Calculated properties

Calculations on interstitial H in FeNi7 [Fm-3m] with r²SCAN yield a binding energy of one added H atom of -0.19 eV and a volume that one added H atom takes up of 2.3 Å³.
With r2SCAN+rVV10, we obtain for interstitial H in PbTe3 [P4/mmm] a binding energy of one added H atom of -0.58 eV, a volume that one added H atom takes up of 22.3 Å³ and a change of the cell's net moment with one H atom added of 0.00 μB.
With r²SCAN, we obtain for the H interstitial in Pt2SiU [Cmcm] a binding energy of one added H atom of -0.05 eV, a volume that one added H atom takes up of 6.0 Å³ and a change of the cell's net moment with one H atom added of 0.00 μB.
With GGA-PBEsol, we obtain for the H interstitial in N6Sc5Ta [C2/m] a binding energy of one added H atom of -1.51 eV, a volume that one added H atom takes up of 3.3 Å³ and a change of the cell's net moment with one H atom added of 0.00 μB.
With r²SCAN, we obtain for the H interstitial in A15 AuNb3 a binding energy of one added H atom of 0.26 eV, a volume that one added H atom takes up of 2.7 Å³ and a change of the cell's net moment with one H atom added of -1.54 μB.
With r²SCAN, we obtain for the H interstitial in AlN3Zr4 [P6_3/mmc] a binding energy of one added H atom of 0.00 eV, a volume that one added H atom takes up of 1.7 Å³ and a change of the cell's net moment with one H atom added of 0.00 μB.
Calculations on interstitial H in YNi4As2 [P42/mnm] with r²SCAN yield a binding energy of one added H atom of 0.02 eV, a volume that one added H atom takes up of 3.8 Å³ and a change of the cell's net moment with one H atom added of 0.00 μB.
Calculations on the H interstitial in C2Mo5 [C2/c] with r²SCAN yield a binding energy of one added H atom of 0.32 eV, a volume that one added H atom takes up of 1.5 Å³ and a change of the cell's net moment with one H atom added of 0.00 μB.
Calculations on the H interstitial in B4Co4Sm [P4_2/n] with r²SCAN (remark: 4f moments left out) yield a binding energy of one added H atom of -0.53 eV, a volume that one added H atom takes up of 2.6 Å³ and a change of the cell's net moment with one H atom added of 1.08 μB.
With r²SCAN, we obtain for the H interstitial in Cu6Pd12Sn [R-3] a binding energy of one added H atom of 0.09 eV, a volume that one added H atom takes up of 2.9 Å³ and a change of the cell's net moment with one H atom added of 0.00 μB.
Calculations on the H interstitial in NZr3 [R-3c] with r²SCAN yield a binding energy of one added H atom of 0.74 eV, a volume that one added H atom takes up of 0.2 Å³ and a change of the cell's net moment with one H atom added of 0.00 μB.
Calculations on the H interstitial in Mg3SeTe2 [Cc] with r2SCAN+rVV10 yield a binding energy of one added H atom of -1.87 eV, a volume that one added H atom takes up of 2.2 Å³ and a change of the cell's net moment with one H atom added of 1 μB.
Calculations on the H interstitial in O7Ru2Y2 pyrochlore with r²SCAN (remark: may include the filling of a band) yield a binding energy of one added H atom of -0.54 eV.
Calculations on the H interstitial in Mg4NaP3 [R-3m] with r²SCAN (remark: in a cell of 24 atoms, may include the filling of a band) yield a binding energy of one added H atom of -1.48 eV.
With r²SCAN, we obtain for the H interstitial in Al8Ge [I4/mmm] a binding energy of one added H atom of -0.68 eV, a volume that one added H atom takes up of 4.0 Å³ and a change of the cell's net moment with one H atom added of 0.00 μB.
With GGA-PBEsol, we obtain for the H interstitial in NScTi2 [Cmmm] a binding energy of one added H atom of 1.08 eV, a volume that one added H atom takes up of 0.9 Å³ and a change of the cell's net moment with one H atom added of 0.00 μB.
With r²SCAN, we obtain for the H interstitial in D03 Mg3Tb (remark: 4f moments left out) a binding energy of one added H atom of 0.21 eV, a volume that one added H atom takes up of 0.8 Å³ and a change of the cell's net moment with one H atom added of 0.00 μB.
Calculations on interstitial H in Ti6CO2 [P-31m] with r²SCAN yield a binding energy of one added H atom of 0.82 eV, a volume that one added H atom takes up of 0.3 Å³ and a change of the cell's net moment with one H atom added of 0.00 μB.
With r²SCAN, we obtain for the H interstitial in Cu15Ni2Y2 [C2/m] a binding energy of one added H atom of 0.11 eV, a volume that one added H atom takes up of 2.0 Å³ and a change of the cell's net moment with one H atom added of 0.00 μB.
Calculations on the H interstitial in B3Co10Mn [Fm-3m] with r²SCAN yield a binding energy of one added H atom of -0.23 eV, a volume that one added H atom takes up of 1.0 Å³, a change of the cell's net moment with one H atom added of -1.36 μB and a net moment lost on adding one H atom of 1.36 μB.
With r2SCAN+rVV10, we obtain for the H interstitial in Te4V [P4/mcc] a binding energy of one added H atom of -0.77 eV, a volume that one added H atom takes up of 4.4 Å³ and a change of the cell's net moment with one H atom added of 3 μB.
With r²SCAN, we obtain for the H interstitial in Hf4N3Si [P6_3/mmc] a binding energy of one added H atom of -0.10 eV, a volume that one added H atom takes up of 1.9 Å³ and a change of the cell's net moment with one H atom added of 0.00 μB.
With r²SCAN, we obtain for interstitial H in ScZr3O [Pm-3m] a binding energy of one added H atom of 0.69 eV, a volume that one added H atom takes up of 0.7 Å³ and a change of the cell's net moment with one H atom added of 0.00 μB.
Calculations on interstitial H in MgHg2Cd2Te5 [I-4m2] with r2SCAN+rVV10 (remark: may include the filling of a band) yield a binding energy of one added H atom of -1.61 eV.
Calculations on the H interstitial in GePd6Sr2 [C2/m] with r²SCAN yield a binding energy of one added H atom of 0.45 eV, a volume that one added H atom takes up of 4.4 Å³ and a change of the cell's net moment with one H atom added of 0.00 μB.
With r²SCAN, we obtain for the H interstitial in N8Sc3Zr5 [R-3m] a binding energy of one added H atom of -1.52 eV, a volume that one added H atom takes up of 2.8 Å³ and a change of the cell's net moment with one H atom added of 0.00 μB.